Computed values

Q: What does r2SCAN + SOC give for Rb2KYBr6 [P21/c]?
A: The SOC-induced valence-band spin splitting is 0.00 meV, the coefficient α of the SOC-induced valence-band spin splitting is 0.00 eV Å, the spin splitting of the conduction band is 0.00 meV and the CB spin-splitting coefficient α is 0.00 eV Å.

Task: estimate the r2SCAN result for Zr2MoB6 [P6/mmm].
Answer: ωp 5.79 eV, Fermi-surface rms average of vF 6.58 ×10⁵ m/s, interconnect figure of merit ρλ 10.1 ×10⁻¹⁶ Ω m², ħω_p,min 5.55 eV, Drude plasma energy (maximum over directions) 5.91 eV and electrical resistivity times electron mean free path (ρ·λ) for transport along the best axis 9.99 ×10⁻¹⁶ Ω m²

Q: What does HSE06 give for Cs2PbCdF6 [Fm-3m]?
A: The theoretical VBM–CBM gap is 5.22 eV.

Q: What does r2SCAN give for Cm3Re2O10 [C2/m]?
A: The Cm 6d PDOS per atom integrated over occupied states is 1.1, the occupied Cm 6d band center relative to the VBM is -4.75 eV, the Cm 5f PDOS per atom integrated over occupied states is 7.1, the occupied Cm 5f band center relative to the VBM is -2.19 eV, the number of 5d electrons per rhenium atom in filled states is 4.2 and the Re 5d-band center vs. VBM (occupied states) is -5.78 eV.

Q: What does r2SCAN+rVV10 give for HfNb2Te4Se2 [P3m1]?
A: The spontaneous magnetization is 0.085 T and the degree of spin polarisation at the Fermi energy is -8 %.

Q: What does r2SCAN give for ScAg3Zn8 [P3m1]?
A: The G is 35.2 GPa, the elastic modulus is 94.3 GPa, the Poisson ratio is 0.34, the crystallographic density Dx is 8.00 g/cm^3, the bulk modulus (K) is 96.6 GPa and the Ranganathan–Ostoja-Starzewski anisotropy index is 0.89.

Task: estimate the r2SCAN result for Na3CrV2S6 [C2/m].
Answer: local magnetic moment on Cr 2.83 μ_B and local magnetic moment on V 1.77 μ_B

Task: estimate the r2SCAN result for α-ThSi2-type CaSi2.
Answer: ε1 at 633 nm -3.3 and imaginary relative permittivity (2nk) at 633 nm 11

Task: estimate the r2SCAN result for CaCo5Si3 [Cmcm].
Answer: magnetic moment per atom 0.55 μ_B/atom

Task: estimate the r2SCAN+rVV10 result for CaLaTeSe [R3m].
Answer: C_abs/V of a small sphere in water (400–700 nm) 8.4 μm²/μm³ and C_abs/V of a small sphere in water (700–1350 nm) 22 μm²/μm³

Task: estimate the r2SCAN result for Nb2Ni2Ir [P4/mbm].
Answer: ρλ figure of merit along the worst transport axis 25.0 ×10⁻¹⁶ Ω m²

Q: What does r2SCAN give for ScHfZnAl [P4mm]?
A: The interband imaginary permittivity ε″ at 3 eV is 14 and the interband imaginary permittivity ε″ at 5 eV is 6.1.

Task: estimate the r2SCAN result for Na3OBr [Pm-3m].
Answer: mean net atomic charge of Na from Bader analysis 0.85 e, mean net atomic charge of O from Bader analysis -1.62 e and mean net atomic charge of Br from Bader analysis -0.92 e

Q: What does r2SCAN+rVV10 give for Pb3SeS2 [C2/c]?
A: The me* is 0.18 m_0.

Q: What does r2SCAN+U+rVV10 give for KCoMn2Br8 [P2/m]?
A: The minimum manganese–bromine bond distance d_min is 2.56 Å, the minimum cobalt–bromine bond distance d_min is 2.61 Å and the minimum potassium–bromine bond distance d_min is 3.04 Å.

Q: What does r2SCAN give for LaTiSi [P4/nmm]?
A: The number of 5d electrons per lanthanum atom in filled states is 2.2, the occupied La 5d band center relative to the Fermi level is -1.64 eV, the number of 4f electrons per lanthanum atom in filled states is 0.1, the occupied La 4f band center relative to the Fermi level is -1.22 eV, the number of 3d electrons per titanium atom in filled states is 2.8 and the occupied Ti 3d band center relative to the Fermi level is -1.31 eV.